First-principles data

1. rearranged form of bare monoclinic HfO2(001), then modified (O replaced by 2 F: 11.4 per nm²), recoil ejection of HfF4 from the surface, kick along the outward normal to the group HfF4 as a whole with ligands that it shared with its neighbours, which has 2 Hf-O, 1 Hf-F and 4 F-Hf bonds to the surface and whose Hf lies 1.22 Å below the highest atom, 1.06 nm² cell at 0 K: PBEsol on r²SCAN geometries (remark: not checked against measurements) energy to remove a neutral HfF4 fragment to infinity without any relaxation 12.50 eV